Computed values

At the RPBE level, C at the Σ9 (111)/(-1-15)[1-10] asymmetric tilt grain boundary in fcc Cu (with 1.0 solute atoms per square nanometre) (remark: the same calculation in r2SCAN missed its lab check; a lower structure may exist) shows a most negative segregation energy among the sites, from the most stable site in bulk Cu (negative = attractive) of -0.48 eV.